Ta3S2(010) slab in Aem2, #39 / r2SCAN / surface formation energy: 0.22 J/m^2
CaZn7O8(21-30) slab in P3m1, #156 / r2SCAN / surface formation energy: 0.99 J/m^2
CsZnI3(201) slab in Cmc2_1, #36 / r²SCAN+rVV10 (remark: perhaps lowered by a distortion) / surface formation energy: 0.24 J/m^2
CdAs2 in I4122, (211) surface / r2SCAN (remark: perhaps lowered by a distortion) / surface formation energy: 0.52 J/m^2
Ca4Al6O12Te in I-43m, (310) surface / r2SCAN (remark: perhaps lowered by a distortion) / surface formation energy: 1.43 J/m^2
Sc2GaP in Cmcm, (101) surface / r²SCAN+rVV10 / surface formation energy: 1.20 J/m^2
Zr5AlSn2 in I4/mcm, (211) surface / PBEsol / surface formation energy: 1.85 J/m^2
Ta13W3(111) slab in Amm2, #38 / r2SCAN / surface formation energy: 2.74 J/m^2
Mg2GaSbN4(210) slab in Pc, #7 / r²SCAN+rVV10 (remark: may be polar) / surface formation energy: 2.02 J/m^2
LiSn4Se8(211) slab in F-43m, #216 / r2SCAN / surface formation energy: 0.23 J/m^2
A15 V3Ge in Pm-3n, (110) surface / r2SCAN / surface formation energy: 2.37 J/m^2
AcAs(100) slab in Fm-3m, #225 / r2SCAN / surface formation energy: 0.60 J/m^2
SrMg2Au4(111) slab in I4/mmm, #139 / r2SCAN / surface formation energy: 0.86 J/m^2
W3MnB4(110) slab in Pmm2, #25 / r2SCAN / surface formation energy: 2.63 J/m^2
Y6CN2(001) slab in C2/m, #12 / r2SCAN / surface formation energy: 1.06 J/m^2
ordered As2Te1.5Se1.5(11-20) slab in R3m, #160 / r²SCAN+D4 / surface formation energy: 0.42 J/m^2
Li2ZnSiTe4(001) slab in I-42m, #121 / r2SCAN / surface formation energy: 0.37 J/m^2
double perovskite Sr2AlTaO6 in Fm-3m, (311) surface / r2SCAN / surface formation energy: 1.47 J/m^2
MoBe(021) slab in Cmcm, #63 / r2SCAN / surface formation energy: 3.36 J/m^2
Ti3Ga3C in Fd-3m, (211) surface / r2SCAN / surface formation energy: 1.65 J/m^2
MgCdZn2Se4(001) slab in I-42m, #121 / r2SCAN / surface formation energy: 0.52 J/m^2
Pr3GaGe3 in Imm2, (001) surface / r2SCAN / surface formation energy: 0.79 J/m^2
ZnAlSbTe in Pmm2, (012) surface / r2SCAN (remark: may be polar) / surface formation energy: 0.56 J/m^2
SrCaTi2O6(101) slab in Cmcm, #63 / r²SCAN+rVV10 / surface formation energy: 1.31 J/m^2
Dy2O2(CO3) in Cmcm, #63, (100)-oriented surface / r2SCAN / surface formation energy: 0.81 J/m^2
FePt4(121) slab in I4/m, #87 / r2SCAN / surface formation energy: 1.64 J/m^2
Cu2CdGeTeS3(111) slab in Cm, #8 / r²SCAN+rVV10 / surface formation energy: 0.58 J/m^2
ilmenite-type MgGeO3(11-26) slab / r²SCAN+U / surface formation energy: 1.41 J/m^2
K5ThF9 in Cmc21, (130) surface / r²SCAN+rVV10 / surface formation energy: 0.49 J/m^2
Sr3NiOs2O9(10-11) slab in P-3m1, #164 / r2SCAN (remark: may be polar) / surface formation energy: 1.32 J/m^2
ordered TiGe1.5Si0.5(111) slab in C222_1, #20 / r2SCAN / surface formation energy: 1.45 J/m^2
Tm4ZrN5(001) slab in I4/m, #87 / r2SCAN / surface formation energy: 1.34 J/m^2